Calculated properties

Compound & Symmetry & System & Method & Result \\
\hline
rhombohedral Hf$_2$CSb & R$\bar{3}$m & B at the C position (B$_\text{C}$), 1 out of 7 & PET-OMat-S (machine-learned potential) & substitution energy E$_{sub}$ 0.49 eV \\
(100) orthorhombic Cd$_2$Zn$_3$S$_4$Se surface & Imm2 & 7.9 Å thick film & DFT-r2SCAN & calculated energy band gap 2.31 eV \\